DFT results

Q: What does r2SCAN+rVV10 give for C15 TiCo₂?
A: The density of states within about 0.4 eV of the Fermi level is 1.307 states/eV per atom.

Q: What does PBEsol give for the (100) facet of Fe₈Pt [I4/mmm] (8.6 Å film)?
A: The work function is 4.10 eV.

Task: estimate the r2SCAN+rVV10 result for the (001) facet of Y₄Ge₂N [I4/mmm] (15.1 Å film).
Answer: density of states within about 0.2 eV of the Fermi level 0.598 states/eV per atom

Task: estimate the HISS result for the (100) facet of TaCo₄Ga₃ [I4/mmm] (10.2 Å film).
Answer: density of states within about 0.2 eV of the Fermi level 0.232 states/eV per atom, spin polarisation near the Fermi level 10.30 % and largest spin moment on one atom 1.793 μB

Task: estimate the r2SCAN result for the (112̄0) facet of Ta₂V₂CN₃ [P3m1] (7.8 Å film).
Answer: work function 3.93 eV

Task: estimate the r2SCAN result for the (010) facet of Ti₂NbMo₃ [Amm2] (6.5 Å film).
Answer: surface energy 2.62 J/m2

Q: What does LDA give for MgAgBi [P4/nmm]?
A: The density of states within about 0.4 eV of the Fermi level is 0.228 states/eV per atom.

Q: What does PBEsol give for the (110) facet of FeCo₅ [P4/mmm] (6.9 Å film)?
A: The density of states within about 0.2 eV of the Fermi level is 1.209 states/eV per atom, the spin polarisation near the Fermi level is -70.23 % and the largest spin moment on one atom is 2.909 μB.

Q: What does PBEsol give for KC₂N₂Br [C2/m]?
A: The volume is 24.2 Å³/atom.

Task: estimate the DD-r2SCANH result for neutral Cl(At) in La₂Cl₅At [Pm] (32-atom cell).
Answer: theoretical widest gap near the Fermi level 5.176 eV and theoretical gap between filled and empty levels 5.176 eV

Task: estimate the PBEsol result for a (001) film of Ag4Cu5 (about 12 Å thick ({531} on the underlying cubic axes), with Rh for the outermost Ag).
Answer: mean distance to the nearest neighbour 2.499 Å, height between the outermost atoms 10.06 Å and distance from a replaced site to the nearest atom of the rest of the film 2.407 Å

Q: What does LDA give for KNiCl₃ (potassium nickel trichloride) [C2/m]?
A: The largest spin moment on one atom is 1.361 μB.

Q: What does HSE06 give for the (001) surface of Na3NbSe4 [I-43m] (11.0 Å film)?
A: The ionization energy is 6.34 eV.

Q: What does LDA give for Cl substituting for Se (3-fold site) in RbTlCdSe2 [C2/m] (1 in 12) (remark: doubtful: it includes the strain energy of another functional's geometry)?
A: The substitution energy is -0.42 eV.

Q: What does HSE12 give for the (112̄0) facet of CdIn₄P₄Se [R3m] (4.2 Å film)?
A: The ionization energy is 6.00 eV.

Q: What does r2SCAN give for CdZnGe₂As₄ [I4̄]?
A: The lattice constant a is 5.828 Å and the lattice constant c is 11.27 Å.

Q: What does DD-r2SCANH give for Mg(Al) in InGaAl₂N₄ [I4̄2m] (1 in 8)?
A: The theoretical widest gap near the Fermi level is 2.738 eV, the theoretical gap between filled and empty levels is 0.000 eV, the net spin moment of the cell is 1 μB and the largest spin moment on one atom is 0.172 μB.

Task: estimate the SevenNet-0 (machine-learned potential) result for a neutral Li vacancy in LiF [I4/mmm] (under -1.6% of biaxial strain in the (001) plane, 32-atom cell, F-rich).
Answer: formation energy -0.15 eV

Task: estimate the HSE06 result for the (110) facet of ZnO (zinc(II) oxide) [I4/m] (5.8 Å film).
Answer: ionization energy 6.70 eV
Measurements on ZnO (P63mc) find an ionisation energy of 7.3 eV (n-type, photoelectric emission).

Q: What does r2SCAN+D3(BJ)-ATM give for Sb(Zn) (next to 4 Te) in Zn₅SSe₂Te₂ [I4̄m2] (1 in 15)?
A: The net spin moment of the cell is 1 μB and the largest spin moment on one atom is 0.317 μB.

Task: estimate the PBEsol result for S(Cl) (site 2 of 2) in RbCl (rubidium chloride) [R3m] (25% S).
Answer: net spin moment of the cell 1 μB

Q: What does HISS+SOC give for the (110) facet of MgRhPdZn [F4̄3m] (8.6 Å film)?
A: The theoretical band gap is 0.00 eV.

Q: What does r2SCAN+rVV10 give for neutral Cdᵢ in Cd₅ZnSTe₅ [Pmm2] (24-atom cell) (remark: doubtful)?
A: The net spin moment of the cell is 0.083 μB.

Q: What does HSE06 give for SrAg9Zn3 [P-1]?
A: The density of states within about 0.4 eV of the Fermi level is 0.295 states/eV per atom.